Computed values

Compound, Space group, Functional, G_Hill [GPa], Aggregate Young's modulus Y (VRH) [GPa], Elastic constant C11 [GPa], Elastic constant C12 [GPa], Elastic constant C13 [GPa], Elastic constant C33 [GPa]
Ti2BiAlO6 (titanium bismuth aluminum oxide), R3, SevenNet-0 (machine-learned potential), 47.34, 128.4, 232.2, 123.9, 107.6, 198.6